Computed values

vdW-DF3-opt2 predicts that Ca4Al6WO16 in I-43m has a formation enthalpy of -3.1 eV/atom.